First-principles data

| compound | case | method | remark | result |
|---|---|---|---|---|
| outward hopping of O at the Si termination of IrSi(011) | in the b < a < c setting, the most weakly bound of 8 O adatoms per cell (10.2 nm⁻²), from its most stable site up to 2.15 Å beneath the surface to its most stable site on the surface, the others remaining adsorbed | r2SCAN+rVV10 on rescaled rev-vdW-DF2 geometries | not checked against measurements; the layer reconstructs the surface, and other reconstructions may be lower; a whole plane shifted sideways, so it may depend on the slab's size; the highest saddle may be that of a move along the surface; the saddle leads to a state with a displaced host atom | E_a (overall, without ZPE) 1.78 eV |
| sulfur in-diffusion at Ru(10-10) | θ = 1.4 S atoms nm⁻², penetration from the preferred surface site to the preferred site 2.15–4.3 Å deep | BEEF-vdW on rescaled rev-vdW-DF2 geometries | not checked against measurements; the saddle leads to a state with a displaced host atom | E_a (overall, without ZPE) 6.26 eV |
| fivefold-coordinated site on ScF3(100) | ligand transfer F* + SiHCl(CH3)2 → Cl* + SiHF(CH3)2, which hands Cl to a top Sc atom (originally bonded to 5 F), 1.62 nm^2 surface supercell | RPBE//r2SCAN+rVV10 | r2SCAN+rVV10 missed its lab check on barriers; a lower path may exist; a more strongly bound state lies off this path | overall activation energy with desorption included, taken as the largest climb from any state to a later one 0.88 eV |
| inward diffusion of P at the C49-TiSi2(021) surface terminated by Si | axes a < c < b, 1.2 P atoms/nm², from its most stable site on the surface to that up to 2.37 Å deep | r2SCAN+rVV10 on rescaled rev-vdW-DF2 geometries | not checked against measurements; the real surface would probably be partly covered by its own adatoms; the saddle leads to a state with a displaced host atom | E_a (overall, without ZPE) 3.99 eV |
| fluorinated α-Al2O3(0001), with 10.2 F per nm² | ligand transfer F* + AlCl(CH3)2 → CH3* + AlFCl(CH3), which hands CH3 to a top Al atom (originally bonded to 2 O and 2 F; already with 2 CH3 in place of as many F), 1.37 nm² cell | r2SCAN+rVV10 | this method missed its lab check on barriers; a lower path may exist; other bonds change too; the barrier may be largely the molecule's release from another site; the product has a lower form; the starting surface has a lower form | overall activation energy with desorption included, taken as the largest climb from any state to a later one 4.85 eV |
| S penetration into stepped Ir(211) | S at 1.4 at./nm², from its strongest binding site on the surface to its strongest within 2.15 Å below it | r2SCAN+rVV10 on rescaled rev-vdW-DF2 geometries | not checked against measurements; the saddle leads to a state with a displaced host atom | E_a (overall, without ZPE) 4.30 eV |
| O in-diffusion at Sc-terminated ScSi(010) | axes c < a < b, 1.7 O atoms/nm², from its most stable site up to 2.15 Å deep to that 2.15 to 4.3 Å deep | RPBE on rescaled rev-vdW-DF2 geometries | not checked against measurements; run without spin, though it may be magnetic | E_a (overall, without ZPE) 0.33 eV |
| inward diffusion of N at the Si-terminated hexagonal MoSi2(10-11) surface | the most weakly bound atom of an adsorbed layer of 9.8 N atoms/nm² (7 per cell), with the others left on the surface, from its most stable site up to 2.15 Å deep to that 2.15 to 4.3 Å deep | RPBE on rescaled rev-vdW-DF2 geometries | not checked against measurements; the layer reconstructs the surface, and other reconstructions may be lower; a whole plane shifted sideways, so it may depend on the slab's size | E_a (overall, without ZPE) 2.61 eV |
| α-AlF3(01-12) carrying one AlF3 adspecies | ligand transfer F* + Hhfac → hfac* + HF, which hands hfac to the added Al atom (originally bonded to 5 F), 1.92 nm^2 surface supercell | RPBE//r2SCAN+rVV10 | r2SCAN+rVV10 missed its lab check on barriers; a higher saddle may lie on the way; a lower path may exist; the barrier may be largely the molecule's release from another site; the product has a lower form | overall activation energy with desorption included, taken as the largest climb from any state to a later one 2.15 eV |
| adsorbate-free m-HfO2(-111) | etch step *OH + *OH → *O + H2O(g) (H2O forming from OH and a neighbouring OH; once the site has reacted with 2 HF), 1.31 nm^2 surface supercell | r2SCAN+rVV10 | not checked against measurements; a better way to the gas may need less; a higher saddle may lie on the way; other bonds change too; the initial surface may have a lower form; the reference surface relaxed to a lower form; the saddle covers only a later part of the step | overall activation energy with desorption included, taken as the largest climb from any state to a later one 3.15 eV |
| Si(001)-(2×1) with all other surface sites capped by H | reaction B2H6(g) → BH3* + BH3(g) (dissociative adsorption; one BH3 stays on the Si atom) at the two atoms of one dimer (bare Si and bare Ge), periodic surface cell, 2.36 nm² | HSE06-D3(BJ)//r2SCAN+rVV10 | r2SCAN+rVV10 missed its lab check on barriers; a lower path may exist; no saddle was found; the path ends above the lowest product, and the step's own rise may be far lower | overall reaction barrier, maximum energy rise from any state to a subsequent state, including product desorption 1.15 eV |
| hydroxyl-terminated β-Ga2O3(010), 5.8 terminal OH and 5.8 bridging OH per nm² | reaction O-H* + AlCl3 → O-AlCl2* + HCl (first ligand exchange), periodic surface cell, 1.37 nm² | ωB97M-V//r2SCAN+rVV10 | r2SCAN+rVV10 missed its lab check on barriers; a lower path may exist; the path ends above the lowest product, and the step's own rise may be far lower; the saddle may be that of another motion | overall reaction barrier, maximum energy rise from any state to a subsequent state, including product desorption 1.53 eV |